First-principles data

Formula  Symmetry  System  Theory  Energy relative to the unstrained cell [meV/atom]  Mean in-plane stress, positive in tension [GPa]
tetragonal In2GaP3  I-4m2  -2.25% equibiaxial strain in (001)  PBEsol  8.057  -2.460